First-principles data

With rev-vdW-DF2, we obtain for Ti(CH3)2Cp2 adsorbed on Si/Ti-terminated Ti5Si3(0001) (remark: the program warned about an electronic state) a d_min(C–Ti), adsorbate C to surface Ti of 2.26 angstrom, a d_min(H–Ti), adsorbate H to surface Ti of 2.01 angstrom, a longest intra-adsorbate Ti-C bond length of 2.51 angstrom, a maximum C–C bond distance in the adsorbate of 1.51 angstrom and an internal C-H bond length of the adsorbate of 1.15 angstrom.